scalar-relativistic ωB97M-V run on an isolated pair of neutral Ne and V atoms, lowest electronic state found, head-on collision, by centre-of-mass energy (remark: not checked against measurements) finished: minimum internuclear distance at a collision energy of 1 eV = 1.847 Å, minimum internuclear distance at a collision energy of 3 eV = 1.599 Å, minimum internuclear distance at a collision energy of 10 eV = 1.343 Å, minimum internuclear distance at a collision energy of 30 eV = 1.102 Å, minimum internuclear distance at a collision energy of 100 eV = 0.810 Å, minimum internuclear distance at a collision energy of 300 eV = 0.587 Å
CCSD(T)//ωB97X-D3(BJ) run on gas-phase dissociative electron attachment e⁻ + Si(iPr)Cl3 → Si(iPr)Cl2 + Cl⁻ (remark: not checked against measurements) finished: reaction threshold energy from thermochemistry at 0 K = 1.28 eV
ωB97M-V/SMD//B3LYP-D4 run on the aqueous cleavage of the Ga-P bond of Ga(OH)2(H2O)-PH2 (a cluster model of GaP) by HF, 2 further explicit waters, etchant at 1 mol/L, a path on which the metal first binds the new group (remark: this method missed its lab check; the metal has fewer neighbors than in many solids, so may react far more easily than its film; the metal may hold too few waters; ωB97M-V's barriers on metals are below measured ones) finished: largest free energy barrier at 25 °C measured from the reactants or any preceding minimum = 70.4 kJ/mol, log₁₀(k_TST/s⁻¹) per bond (25 °C, [etchant] = 1 M) = 0.5
r2SCAN with half a core hole run on In-Ga-Zn oxide (amorphous, 1:1:2 metal atomic ratio), O atom (of a hydroxyl; neighbours Zn at 1.97 Å (which has 4 O), In at 2.13 Å (6 O); H at 0.986 Å; 0.99 Å from the defect) at interstitial H (charge +1; as a hydroxyl; nearest metals Zn at 2.6 Å, In at 2.6 Å, In at 2.8 Å, Zn at 2.8 Å and Ga at 3.0 Å) (remark: such values missed their lab check; a learned potential made the glass) finished: ΔE_onset (O K-edge XAS, relative to the same atom without the defect) = 1.71 eV, defect-induced shift of the same atom's O K-edge absorption centroid = 1.77 eV
PBEsol on rescaled r2SCAN geometries run on NiSi (Pnma), free-standing 0.77 nm thick (100) film, 12 atomic layers, both faces Si-terminated and cut 0.87 Å above the next Ni layer, with 5.4 N atoms/nm² adsorbed in an ordered layer on the top face (remark: this method missed its lab check on elements' work functions; partly reconstructed from the ideal cut) finished: work function Φ averaged over both faces = 4.93 eV
PBE0-D3(BJ)//ωB97X-D3(BJ) run on the reactant complex of the gas-phase reaction Al(CH3CH(CH3)O)(CH3)2 + Si(OCH3)(OSiH3)3 → Al(OSi(OSiH3)3)(CH3)2 + CH3CH(CH3)OCH3, singlet; second reactant: a molecular model of a methoxy group; surface modeled: silica (remark: not checked against measurements) finished: enthalpy minus the summed enthalpies of the isolated reactants, all at 298 K = -96.2 kJ/mol
scalar-relativistic LDA run on single gas-phase pair of neutral Sc and Sb atoms, lowest electronic state found, relative to the separate atoms (remark: not checked against measurements) finished: E_int at R = 0.6 Å = 1029.3 eV, E_int at R = 0.7 Å = 600.7 eV, E_int at R = 0.8 Å = 374.2 eV, E_int at R = 0.9 Å = 244.9 eV, E_int at R = 1 Å = 164.3 eV, E_int at R = 1.1 Å = 110.7 eV
r2SCAN on HSE06 geometries run on 4H-SiC, B-O pair (B_C–Oᵢ), 4H polytype, charge 0, spin 1/2, on the hexagonal site of C, about Cs symmetry, nucleus: B with 1 O at 1.40 Å and 3 Si at 1.89 to 2.09 Å, part of the defect and with the most spin (remark: this charge is never the stable one) finished: CQ(¹¹B) = -2.52 MHz, integrated spin magnetization in the atom's Voronoi volume = 0.434 electrons
harmonic transition-state theory on optB88-vdW//rev-vdW-DF2 run on decomposition of surface-bound CCCC to 2 surface-bound C2 fragments on the Ru(101̄5) facet (remark: the same calculation in rev-vdW-DF2 missed its lab check on barriers) finished: log10 of the forward rate constant in s⁻¹ at 200 °C = 8.2, log10 of the forward rate constant in s⁻¹ at 300 °C = 9.2, log10 of the forward rate constant in s⁻¹ at 400 °C = 9.8, log10 of the backward rate constant in site⁻¹ s⁻¹ at 300 °C and unit coverages = -1.8
r2SCAN meta-GGA run on a-InGaZnO₄, In atom (bonded to 6 O; 3.76 Å from the defect) at interstitial H (charge +1; as a hydroxyl; nearest metals Ga at 2.4 Å, Zn at 2.4 Å, Zn at 2.5 Å, Zn at 2.8 Å and Ga at 2.9 Å) (remark: not checked against measurements; a learned potential made the glass; without the cell's charged background, about 0.2 eV higher per unit of positive charge; with the core hole its sign may differ) finished: In 1s XPS binding energy shift (initial-state approximation) referenced to the mean of all In sites in the defect-free film = -0.65 eV, initial-state In 1s core-level shift (CLS) from the same atom's binding energy in the pristine structure = 0.00 eV
rev-vdW-DF2 run on adlayer of IrCp on Al/Ir-terminated IrAl(110), 1.79 nm² cell (remark: not checked against measurements) finished: integral formation energy per adsorbate at 0.6 nm⁻², Ir(s)/CH₄(g)/H₂(g) references = 5.36 eV, integral formation energy per adsorbate at 1.1 nm⁻², Ir(s)/CH₄(g)/H₂(g) references = 5.45 eV, integral formation energy per adsorbate at 1.7 nm⁻², Ir(s)/CH₄(g)/H₂(g) references = 5.48 eV, integral formation energy per adsorbate at 2.2 nm⁻², Ir(s)/CH₄(g)/H₂(g) references = 5.51 eV, integral formation energy per adsorbate at 2.8 nm⁻², Ir(s)/CH₄(g)/H₂(g) references = 5.54 eV, integral formation energy per adsorbate at 3.4 nm⁻², Ir(s)/CH₄(g)/H₂(g) references = 5.60 eV
ωB97X-D3(BJ) run on gas-phase TiI₄ + SiH₃ abstraction product complex before separation into TiI₃ and SiH₃I, doublet finished: entropy minus the summed entropies of the isolated reactants, all at 1 bar and 298 K = -120.8 J/(mol K), sum of Hirshfeld atomic charges Σq over the fragment from reactant 1 = -0.16 e, summed atomic spin populations Σρ_spin of the reactant 1 fragment = 0.99